{"compound": "CuFeI4", "space_group": "C2", "method": "DD-PBE0", "theoretical widest gap near the Fermi level [eV]": 1.294, "theoretical gap between filled and empty levels [eV]": 1.294, "largest spin moment on one atom [μB]": 3.612}
{"compound": "MnFe2Si", "space_group": "Fm-3m", "method": "MS-B86bl", "density of states within about 0.4 eV of the Fermi level [states/eV per atom]": 0.720, "spin polarisation near the Fermi level [%]": 97.64, "largest spin moment on one atom [μB]": 2.586}
{"compound": "Pt₅B₂ (platinum boride)", "space_group": "P1̄", "system": "neutral interstitial B (Bᵢ), cell size N_atoms = 28", "method": "HISS", "density of states within about 0.4 eV of the Fermi level [states/eV per atom]": 0.246}
{"compound": "K₂PdSSe", "space_group": "Cm", "method": "MACE-MPA-0+D3(BJ) (machine-learned potential)", "energy of formation [eV/atom]": -0.97}
{"compound": "rock-salt zirconium nitride", "space_group": "Fm3̄m", "system": "Li on the Zr site (Li_{Zr}), Li doping level: 3.7%", "method": "HISS", "density of states within about 0.4 eV of the Fermi level [states/eV per atom]": 0.220}
{"compound": "Ca-La-In compound Ca₂LaIn₉", "space_group": "P4/mmm", "system": "Sr on the Ca site (Sr_{Ca}), 1/4 substitution", "method": "HSE06 hybrid DFT", "density of states within about 0.4 eV of the Fermi level [states/eV per atom]": 0.435}
{"compound": "Zr2Zn3", "space_group": "Fdd2", "system": "(100) surface, 4.6 Å film", "method": "DFT (PBEsol)", "surface energy [J/m2]": 1.68}
{"compound": "Na3N", "space_group": "Pm-3m", "system": "O substituting for N, 1 in 8", "method": "rMS-RPBEl", "substitution energy [eV]": -4.58}
{"compound": "Ge₂Mg₂Se₃Te", "space_group": "Cm", "method": "HSE06 hybrid DFT", "energy of formation [eV/atom]": -0.68}
{"compound": "ordered In₀.₅Ga₀.₅P", "space_group": "P4̄m2", "system": "neutral antisite P on the In sublattice (P_{In}) (site 1 of 2), 32-atom simulation cell, with respect to the elemental phases", "method": "r2SCAN+D3(BJ)-ATM", "remark": "doubtful: the cell, or its vacuum, may be too small for this result", "defect formation energy [eV]": 2.46}
{"compound": "Nb-W-Mo compound Nb₃WMo₂", "system": "film, in (010) orientation,, ~8 Å thick ({100} of the parent tetragonal lattice), outermost Mo replaced by Ta", "method": "HISS", "density of states within about 0.2 eV of the Fermi level [states/eV per atom]": 0.706}
{"compound": "Pt-Ag compound Pt₈Ag", "space_group": "I4/mmm", "system": "neutral B at an interstitial site (Bᵢ), 27-atom simulation cell, Pt-rich chemical potentials", "method": "r2SCAN meta-GGA", "defect formation energy [eV]": -0.45}
{"compound": "CsHf₂Br₉ (cesium hafnium bromide)", "space_group": "P2/c", "system": "S on the Br site (S_{Br}) (site 2 of 5), 1/36 substitution", "method": "HSE06 hybrid DFT", "lattice constant a [Å]": 10.71, "lattice constant b [Å]": 7.420, "lattice constant c [Å]": 13.48, "mean distance from the doped site to its nearest neighbour [Å]": 2.410, "change in volume per atom [%]": 2.160}
{"compound": "Sr2P", "space_group": "Fd-3m", "system": "(001) surface, 6.2 Å film", "method": "r2SCAN meta-GGA", "density of states within about 0.2 eV of the Fermi level [states/eV per atom]": 0.795}
{"compound": "(1 1 0)-oriented γ-iron disilicide surface", "system": "9.4 Å thin film", "method": "DFT (PBEsol)", "density of states within about 0.2 eV of the Fermi level [states/eV per atom]": 0.740}
{"compound": "ordered In₀.₁Al₀.₉Sb", "space_group": "P1", "system": "Sn on the Al site (Sn_{Al}) (site 9 of 9), 1/18 substitution", "method": "r2SCAN meta-GGA", "lattice constant a [Å]": 4.417, "lattice constant b [Å]": 7.646, "lattice constant c [Å]": 18.16, "mean distance from the doped site to its 4 nearest neighbours [Å]": 2.868, "change in volume per atom [%]": 1.240}
{"compound": "ordered Ge₀.₇₅Si₀.₂₅", "space_group": "Pmc2₁", "system": "As on the Ge site (As_{Ge}) (site 3 of 3), 1/24 substitution", "method": "r2SCAN meta-GGA", "substitution energy [eV]": 0.57}
{"compound": "NbW2Mo", "space_group": "Fm-3m", "system": "(110) surface, 11.2 Å film", "method": "WC", "remark": "doubtful: it includes the strain energy of another functional's geometry", "surface energy [J/m2]": 3.22}
{"compound": "LuSBr", "space_group": "Pmmn", "system": "As on the S site (As_{S}), 1/8 substitution", "method": "r2SCAN+D3(BJ)", "lattice constant a [Å]": 3.967, "lattice constant b [Å]": 5.315, "lattice constant c [Å]": 7.899, "mean distance from the doped site to its 4 nearest neighbours [Å]": 2.781, "change in volume per atom [%]": 0.255}
{"compound": "Fr2TaSCl5", "space_group": "I4mm", "system": "Se substituting for Cl (site 1 of 2), 1 in 20", "method": "B3LYP", "theoretical gap between filled and empty levels [eV]": 1.699, "net spin moment of the cell [μB]": 1, "largest spin moment on one atom [μB]": 0.521}
{"compound": "V-W-Mn compound V₄W₃Mn", "space_group": "P4/mmm", "system": "(1 1 0)-oriented surface, 10.6 Å thin film", "method": "r2SCAN+rVV10", "surface energy [J/m2]": 3.47}
{"compound": "Hf-Nb-Sn compound HfNb₂Sn", "space_group": "P2₁/m", "method": "SCAN+rVV10", "remark": "doubtful: it includes the strain energy of another functional's geometry", "energy of formation [eV/atom]": -0.25}
{"compound": "La-Pd-Zn compound La₃Pd₄Zn₄", "space_group": "C2/m", "system": "Pt on the Pd site (Pt_{Pd}) (next to 3 La and 6 Zn), 1/12 substitution", "method": "DFT (PBEsol)", "substitution energy [eV]": -0.42}
{"compound": "Ta3Cu2Al3", "space_group": "P3m1", "method": "PET-OMAD-S (machine-learned potential)", "remark": "without LO-TO splitting", "top optical phonon [cm-1]": 339}